DFT results

Within optPBE-vdW, AgHg2BSe4 (I-4) (+1.6% biaxial strain in the (001) plane, other dimensions held) (remark: without LO-TO splitting) is found to have an ω_max(Γ) of 479 1/cm.
TiMo7 (P4/mmm) was studied in r2SCAN, where its atomic volume equals 15.6 Å³/atom.
KIrS2 (P63/mmc) was studied in HSE06, where its computed min. direct gap equals 2.383 eV.
Within SevenNet-l3i5 (machine-learned potential), ZnIn2GeN4 (I-42m) (remark: without LO-TO splitting) is found to have an ω_max(Γ) of 648 1/cm.
Within PBEsol, NbPtGa (F-43m) is found to have a ΔEf of -0.60 eV per atom.
TaVB4 (P6/mmm) (1 + 1 superlattice) was studied in HSE06, where its density of states N(E) averaged over approximately EF ± 0.4 eV equals 0.301 states/eV per atom.
Within PBEsol, Sr3Ca3GeO8 (C2/m) (+3% biaxial strain in the (001) plane) is found to have a lowest zone-center optical phonon frequency (negative if imaginary) of 57.66 1/cm, a direction-averaged optical dielectric constant of 3.710 and an isotropically averaged refractive index n(λ → ∞) of 1.926.
ordered MgSe0.5Te0.5 (P3m1) (+4.5% shear strain between [0001] and [1-100]) was studied in HSE06, where its computed min. direct gap equals 2.614 eV.
Ti4Si3Pd (P4/mmm) was studied in optB88-vdW (remark: doubtful: it includes the strain energy of another functional's geometry), where its ΔEf equals -0.53 eV per atom.
Within PBEsol, ordered Ti1.5Hf0.5In (P4/mmm) is found to have a computed VBM–CBM gap of 0.00 eV.
Within rVV10, As5P3 (P3m1) (+3% uniaxial strain along [11-20]) is found to have a computed VBM–CBM gap of 0.00 eV.
Within r²SCAN+D3(BJ), Hf2TiSeS5 (P1) is found to have a ρ of 5.453 g cm⁻³, a mean distance to the closest neighbouring atom of 2.477 Å, a unit-cell edge length a of 6.198 Å, a b-axis lattice constant of 6.199 Å, a unit cell dimension c of 6.884 Å and an average nearest-neighbor distance around Se (CN = 3) of 2.629 Å.
Within r2SCAN, Hf2Ta2Al3 (P6/mmm) is found to have a ρ of 10.77 g cm⁻³, a mean distance to the closest neighbouring atom of 2.689 Å, a unit-cell edge length a of 5.221 Å, a unit cell dimension c of 5.227 Å and an average distance from the Ta site to its 15 nearest neighbors of 3.113 Å.
Rb2InBiBrCl5 (P1) was studied in PBEsol, where its ΔEf equals -1.40 eV per atom.
Within PBEsol, KInH2 (Cmcm) is found to have a θD^el of 214.9 K.
Ru2O5 (C2/m) was studied in HSE06, where its ΔEf equals -0.64 eV per atom.